Calculated properties

Task: estimate the r2SCAN+U result for Cs2RbWF6 in Fm-3m.
Answer: calculated bandgap energy 3.1 eV

Q: What does DFT (r2SCAN) give for Ca2 Si3 in No. 63?
A: The plasma energy ħω_p is 3.60 eV, the Fermi velocity vF (rms) is 5.11 ×10⁵ m/s, the product of resistivity and mean free path is 20.9 ×10⁻¹⁶ Ω m², the minimum plasma energy ħω_p is 1.97 eV, the ħω_p (max) is 5.38 eV and the resistivity × MFP along the best axis is 9.71 ×10⁻¹⁶ Ω m².